CaMgHfGe2 [Cmmm], -2% biaxial strain in the (001) plane by MACE-MPA-0 (machine-learned potential) → total energy per atom referenced to zero strain 6.683 meV/atom, mean biaxial stress (tension positive) -2.646 GPa
Ti3ZrO8 [C222], +1.2% isotropic strain within the (100) plane by rigid-ion Morse (force field) → total energy per atom referenced to zero strain 2.973 meV/atom, mean biaxial stress (tension positive) 3.225 GPa
SnSiO4 [Cmmm], +2.4% biaxial strain parallel to (001), zero out-of-plane strain by r2SCAN+D3(BJ) → total energy per atom referenced to zero strain 17.65 meV/atom, mean biaxial stress (tension positive) 12.04 GPa
TiZrO4 [Cmmm], +1% isotropic strain within the (001) plane by PET-OMAD-S (machine-learned potential) → total energy per atom referenced to zero strain 2.347 meV/atom, mean biaxial stress (tension positive) 3.249 GPa
B2 AlNi [Pm-3m], -0.8% isotropic strain within the (110) plane by EAM (force field) → total energy per atom referenced to zero strain 1.515 meV/atom, mean biaxial stress (tension positive) -2.730 GPa
InGa2N3 [P-3m1], ε_[11-20] = -1%, uniaxial by GGA-PBE → total energy per atom referenced to zero strain 0.923 meV/atom, uniaxial tensile stress (negative in compression) -2.653 GPa
PtNbS4, two-dimensional (2D) nanosheet, biaxial strain ε_∥ = +2.4% by GGA-PBE → total energy per atom referenced to zero strain 9.227 meV/atom, mean in-plane 2D stress (positive = tensile) 1.715 N/m
Al2PAs [P3m1], +2% isotropic strain within the (0001) plane by MACE-MPA-0 (machine-learned potential) → total energy per atom referenced to zero strain 9.094 meV/atom, mean biaxial stress (tension positive) 3.242 GPa